First-principles data

C interstitial (C_i) near the interface, nitrided SiO$_2$ on 4H-SiC polar faces, 5.6 Å into the amorphous SiO2 from interface 2, the C face, (000-1), of 4H-SiC against nitrided SiO2, bonded to 2 O + 1 Si at charge +2, bonded to 1 O + 2 Si at charge -2
functional: TASK
remark: one site in one model; a metastable level in HSE06; not converged with the cell's size; the same calculation in HSE06 missed its lab check
(+2/+1) charge transition level above the VBM of 4H-SiC: 0.94 eV